crystal & system & theory & result \\
\hline
second reaction intermediate for Si–N bond cleavage by HF in the silicon nitride cluster model Si(OH)$_3$-N(SiH$_3$)$_2$ in aqueous solution & 3 further explicit waters, etchant at 1 mol/L, associative path; at this point: adduct & ωB97M-V/SMD//B3LYP-D4 & Si(central)–N(leaving) Wiberg index 0.36; IAO-derived charge of the silicon center 1.90 e; leaving N atom charge (IAO) -1.11 e; bond order (Wiberg) of the new Si–F linkage 0.52 \\
the first intermediate in the aqueous cleavage of the Si-N bond of Si(NH2)F2-NH2 (a cluster model of silicon nitride) by H3PO4 & 3 further explicit waters, etchant at 1 mol/L, associative path; at this point: adduct & ωB97M-V/SMD//B3LYP-D4 & Si(central)–N(leaving) Wiberg index 0.91; IAO-derived charge of the silicon center 1.93 e; leaving N atom charge (IAO) -1.04 e; bond order (Wiberg) of the new Si–O linkage 0.38 \\
the first transition state in the aqueous cleavage of the Si-N bond of SiH(OH)2-NHSiH3 (a cluster model of silicon nitride) by HF2⁻ & 3 further explicit waters, etchant at 1 mol/L, associative path; at this point: Si-F forms & ωB97M-V/SMD//B3LYP-D4 & Si(central)–N(leaving) Wiberg index 0.73; IAO-derived charge of the silicon center 1.61 e; leaving N atom charge (IAO) -1.18 e; WBI of the forming Si–F bond 0.15 \\
second transition state in the aqueous cleavage of the Si-N bond of Si(NH2)3-N(SiH3)2 (a cluster model of silicon nitride) by HF with HCl & 3 further explicit waters, etchant at 1 mol/L, its parts already together, associative path; at this point: 2 H transfers & ωB97M-V/SMD//B3LYP-D4 & Si(central)–N(leaving) Wiberg index 0.72; IAO-derived charge of the silicon center 1.71 e; leaving N atom charge (IAO) -1.33 e \\
second intermediate in the aqueous cleavage of the Si-N bond of Si(NH2)3-N(CH3)SiH3 (a cluster model of SiCN) by water (helped by H3PO4) & 3 further explicit waters, etchant at 1 mol/L, associative path; at this point: adduct & ωB97M-V/SMD//B3LYP-D4 & Si(central)–N(leaving) Wiberg index 0.73; IAO-derived charge of the silicon center 1.74 e; leaving N atom charge (IAO) -1.02 e; bond order (Wiberg) of the new Si–O linkage 0.66 \\
fifth transition state in the aqueous cleavage of the Si-N bond of Si(NHSiH3)2F-NHSiH3 (a cluster model of silicon nitride) by HF with H3PO4 & 3 further explicit waters, etchant at 1 mol/L, its parts already together, associative path; at this point: Si-N breaks & ωB97M-V/SMD//B3LYP-D4 & Si(central)–N(leaving) Wiberg index 0.07; IAO-derived charge of the silicon center 1.90 e; leaving N atom charge (IAO) -1.02 e \\
the first intermediate in the aqueous cleavage of the Si-N bond of Si(NH2)2(OH)-NHSiH3 (a cluster model of silicon nitride) by two HF & 3 further explicit waters, etchant at 1 mol/L, its parts already together, associative path; at this point: adduct & ωB97M-V/SMD//B3LYP-D4 & Si(central)–N(leaving) Wiberg index 0.68; IAO-derived charge of the silicon center 1.80 e; leaving N atom charge (IAO) -1.17 e; bond order (Wiberg) of the new Si–F linkage 0.48 \\
the intermediate in the aqueous cleavage of the Si-N bond of Si(NH2)3-N(SiH3)2 (a cluster model of silicon nitride) by water (helped by F⁻) & 3 further explicit waters, etchant at 1 mol/L, associative path; at this point: adduct & ωB97M-V/SMD//B3LYP-D4 & Si(central)–N(leaving) Wiberg index 0.60; IAO-derived charge of the silicon center 1.71 e; leaving N atom charge (IAO) -1.32 e; bond order (Wiberg) of the new Si–O linkage 0.67 \\
first transition state for H$_3$PO$_4$-assisted hydrolysis of the Si–N bond in Si(CH$_2$SiH$_3$)(OH)$_2$-NHSiH$_3$ (SiCN cluster model) in aqueous solution & 3 further explicit waters, etchant at 1 mol/L, associative path; at this point: Si-O forms & ωB97M-V/SMD//B3LYP-D4 & Si(central)–N(leaving) Wiberg index 0.48; IAO-derived charge of the silicon center 1.76 e; leaving N atom charge (IAO) -0.93 e; WBI of the forming Si–O bond 0.19 \\
fourth transition state in the aqueous cleavage of the Si-N bond of Si(NHSiH3)2F-NHSiH3 (a cluster model of silicon nitride) by NH3 & 3 further explicit waters, etchant at 1 mol/L, associative path; at this point: Si-N breaks & ωB97M-V/SMD//B3LYP-D4 & Si(central)–N(leaving) Wiberg index 0.13; IAO-derived charge of the silicon center 1.77 e; leaving N atom charge (IAO) -0.98 e \\
third intermediate in the aqueous cleavage of the Si-N bond of Si(NH2)2F-NHSiH3 (a cluster model of silicon nitride) by water (helped by HF) & 3 further explicit waters, etchant at 1 mol/L, associative path; at this point: adduct & ωB97M-V/SMD//B3LYP-D4 & Si(central)–N(leaving) Wiberg index 0.81; IAO-derived charge of the silicon center 1.84 e; leaving N atom charge (IAO) -1.18 e; bond order (Wiberg) of the new Si–O linkage 0.73 \\
fifth transition state in the aqueous cleavage of the Si-N bond of SiF2-NH in the ring SiF2NH(SiH2NH)2 (a cluster model of silicon nitride) by acid hydrolysis with H3O⁺ & 3 further explicit waters, etchant at 1 mol/L, associative path; at this point: Si-O forms & ωB97M-V/SMD//B3LYP-D4 & Si(central)–N(leaving) Wiberg index 0.55; IAO-derived charge of the silicon center 1.93 e; leaving N atom charge (IAO) -0.98 e; WBI of the forming Si–O bond 0.06 \\
third intermediate in the aqueous cleavage of the Si-N bond of SiF3-NH2 (a cluster model of silicon nitride) by H3PO4 & 3 further explicit waters, etchant at 1 mol/L, associative path; at this point: adduct & ωB97M-V/SMD//B3LYP-D4 & Si(central)–N(leaving) Wiberg index 0.46; IAO-derived charge of the silicon center 1.95 e; leaving N atom charge (IAO) -0.77 e \\
first intermediate in the aqueous cleavage of the Si-N bond of Si(NHSiH3)2(OH)-NHSiH3 (a cluster model of silicon nitride) by HF with H3PO4 & 3 further explicit waters, etchant at 1 mol/L, its parts already together, associative path; at this point: adduct & ωB97M-V/SMD//B3LYP-D4 & Si(central)–N(leaving) Wiberg index 0.73; IAO-derived charge of the silicon center 1.75 e; leaving N atom charge (IAO) -1.16 e \\
intermediate in the aqueous cleavage of the Si-N bond of Si(NH2)2(OH)-N(SiH3)2 (a cluster model of silicon nitride) by water & 3 further explicit waters, in pure water, associative path; at this point: adduct & ωB97M-V/SMD//B3LYP-D4 & Si(central)–N(leaving) Wiberg index 0.66; IAO-derived charge of the silicon center 1.75 e; leaving N atom charge (IAO) -1.33 e \\
intermediate in the aqueous cleavage of the Si-N bond of Si(OH)3-N(SiH3)2 (a cluster model of silicon nitride) by H2SO4 & 3 further explicit waters, etchant at 1 mol/L, its parts already together, associative path; at this point: adduct & ωB97M-V/SMD//B3LYP-D4 & Si(central)–N(leaving) Wiberg index 0.41; IAO-derived charge of the silicon center 1.83 e; leaving N atom charge (IAO) -1.10 e \\